monoclinic ordered Hf1.5Zr0.5TaWSi2 [No. 6] by BLYP (remark: doubtful: it includes the strain energy of another functional's geometry) -> enthalpy of mixing ΔH_mix from the Pmn21 end members Hf2TaWSi2 and Zr2TaWSi2 0.140 meV/atom